Simulation summary

Compound & Symmetry & System & Method & Remark & Calculated energy band gap [eV] & measured \\
\hline
In6Ga2As4Sb3P & Fmm2 & - & HSE06 & - & 0.31 & - \\
Hf3ZrTi2S4Se8 & P1 & - & r2SCAN & doubtful: the cell may not be fully relaxed & 0.40 & - \\
Pt5Cu & C2/m & (110) slab, 8.0 Å film & HSE06 & - & 0.00 & - \\
Pt4Pd3Al & Fmmm & - & HSEsol & - & 0.00 & - \\
Ga2SeS & R3m & sheet, 2 layers & HSE06@PBE & - & 2.56 & - \\
Pb2CdSSe2 & Imm2 & (100) surface, 10.3 Å film & HSE12s & - & 0.00 & - \\
Ca2PdAu & Fm-3m & (110) surface, 5.0 Å film & HSE06 & - & 0.00 & - \\
CdInGaSiAs4 & I-4 & - & GW (G0W0 from r2SCAN) & - & 1.12 & - \\
Pb2SnSeTe2 & P3m1 & - & r2SCAN & - & 0.60 & - \\
Cd4HgSe5 & I-4m2 & - & HSEsol & - & 0.95 & - \\
Mg2HgZnSe4 & Cm & - & HSE06 & - & 1.50 & - \\
BaReF6 & R-3m & (11-20) surface, 3.7 Å film & HSE06 & - & 3.91 & - \\
Mg2Zn3STe4 & R3m & (11-20) slab, 4.3 Å film & HSE06 & - & 3.42 & - \\
Ni8SnAs2 & P-1 & (001) surface, 18.0 Å film & HSE06 & - & 0.00 & - \\
Nb2Co & I4/mcm & (101) slab, 7.7 Å film & HISS+SOC & - & 0.00 & - \\
Tl2CrFCl3 & Immm & - & HISS & - & 2.17 & - \\
MnPd10 & C2/m & (001) slab, 5.9 Å film & r2SCAN & - & 0.00 & - \\
Ni2SnSb & P-6m2 & (11-20) slab, 7.8 Å film & HSE06 & - & 0.00 & - \\
BaLaAgS3 & P21/m & (010) slab, 8.5 Å film & PBEsol & - & 1.81 & - \\
MoRu2 & - & (0001)-oriented slab, about 13 Å thick, with Co for the outermost Ru & HSE12s & - & 0.00 & - \\
CsK2OCl & P4/mbm & - & HSE06 & - & 1.85 & - \\
VNi3 & P63/mmc & (0001) slab, 8.2 Å film & r2SCAN & - & 0.00 & - \\
Ag5Al & P-62m & (10-10) slab, 4.3 Å film & HSEsol & - & 0.00 & - \\
RhNbO4 & I41md & (100) slab, 10.1 Å film & HSE06 & - & 0.78 & - \\
W2Pt3Pd & Pmm2 & (110) slab, 4.5 Å film & mBEEF & - & 0.00 & - \\
MgIn2 & C2/c & - & HSE06 & - & 0.00 & - \\
alpha-Ti & P63/mmc & - & HSE06 & - & 0.00 & band gap = 0 eV (a metal, no gap) \\
V5FeC2 & Pmn21 & - & HSE06 & - & 0.00 & - \\
V5Co & Cmmm & (010) surface, 6.1 Å film & HISS & - & 0.00 & - \\
LuSi & P21/m & - & HISS & - & 0.00 & LuSi (Cmcm): band gap = 0 eV (metallic, no gap) \\
YScAs & P4/nmm & (001) surface, 15.5 Å film & HSE06 & - & 0.00 & - \\
Mn2Pd3Ag5Au & Cm & - & WC & - & 0.00 & - \\